DFT results

Mo2RhS2Se4 (P3m1) | LDA | calculated energy gap: 0.00 eV
monoclinic GaBr2I (C2/m) | HSE06+D3(BJ) | calculated energy gap: 3.78 eV
cubic InNiTi6 (Pm-3), at 1.5 gigapascals | HSE06 | calculated energy gap: 0.00 eV
tetragonal Cu3Ge (I4/mmm) | LDA (VWN) | calculated energy gap: 0.00 eV
monoclinic SnSbSe2 (P2_1/m) | HSE06 | calculated energy gap: 0.00 eV
tetragonal Bi3Cd4Cs (P4/mmm), keeping the RbCd4Bi3 lattice | r2SCAN | calculated energy gap: 0.00 eV
tetragonal RuV7 (I4/mmm) | HSE06 | calculated energy gap: 0.00 eV
GaAl5P5As (P3m1), -1.2% biaxial strain in the (0001) plane | PBEsol | calculated energy gap: 0.98 eV
trigonal Ca6SO2F6 (P-31m) | HSE06+D3(BJ) | calculated energy gap: 6.04 eV
hexagonal AgLuSi (P-62m) | SCAN | calculated energy gap: 0.00 eV
orthorhombic AgHf2 (Cmmm) | mTASK | calculated energy gap: 0.00 eV
C7H5F2NO (P21), at 2 GPa | DD-r²SCANH | calculated energy gap: 6.13 eV